Computed values

Task: estimate the scalar-relativistic MP2 result for an isolated Na⁰–S⁰ atom pair (lowest electronic state obtained, classical binary collision, repulsive part of the potential only, energy in the centre-of-mass frame) (remark: not checked against measurements).
Answer: σMT(E = 100 eV) 2.45 Å², σMT(E = 300 eV) 1.36 Å², σMT(E = 1000 eV) 0.622 Å² and σMT(E = 3000 eV) 0.245 Å²

Task: estimate the PBEsol ΔSCF on r2SCAN geometries result for a Hf atom (bonded to 7 O at 2.07 to 2.48 Å and 1 Cl at 2.76 Å; bonded to the added Cl; 3.4 Å into the amorphous HfO2 from the electrode's outer plane) at Cl on O's site (2.3 Å into the amorphous HfO2 from the electrode's outer plane) in a stack of sandwich of non-crystalline HfO2 between TiN(001) slabs (oxygen content raised by 5.2 atoms per nm²) (remark: atoms' shifts narrowly missed their lab check; one small model of the interface; the stack has a lower, rebuilt form; the shift's zero is unsure by a few tenths of an eV; the frozen core made Hf's shifts 21% too large in test molecules).
Answer: shift in the hafnium 4f core-electron binding energy from its mean between 3 and 5.5 Å from the metal in defect-free amorphous HfO2 0.52 eV, Hf 4f initial-state BE shift relative to the average for atoms between 3 and 5.5 Å from the metal in pristine amorphous HfO2 0.76 eV and final-state term of ΔEB(Hf 4f) relative to the mean EB at 3–5.5 Å from the metal in defect-free amorphous HfO2 -0.24 eV

Q: What does transition-state theory on HSE06-D3(BJ)//r2SCAN+rVV10 give for the reaction [C11H19O2]* + Ru(tmm)(CO)3 → [C11H19O2]Ru(tmm)(CO)2* + CO (Ru(tmm)(CO)3 = tricarbonyl(trimethylenemethane)ruthenium) at a full inhibitor layer of 2,2,6,6-tetramethyl-3,5-heptanedione (enol) (bound by Hthd + OH* → C11H19O2* + H2O; 1.4 per nm²), less one molecule per cell, on amorphous SiO2 surface with an OH density of 4.1 nm⁻² (cell footprint 1.45 nm², gas pressure set to 10 Pa) (remark: not checked against measurements; from a constrained structure, not a true saddle; one patch of a glass that a learned potential made; the slab has a lower form; with estimated vibrations)?
A: The base-10 logarithm of the unimolecular rate constant from the adsorbed state in s⁻¹ at 250 °C is -30.6.

Q: What does r2SCAN+rVV10 give for Y-doped tetragonal (P42/nmc) HfO2 with Y on 6.25% of cation sites and compensating vacancies on 1.56% of O sites (epitaxial constraint: polar phase (001), biaxial strain +1%, orientation of lowest energy for this phase, 1 SQS, Hf30Y2O63) (remark: the tetragonal cell is distorted, and is tetragonal only on average)?
A: The Z*(Y), mean is 3.95 e, the Z*(Hf), mean is 5.15 e and the Z*(O), mean is -2.58 e.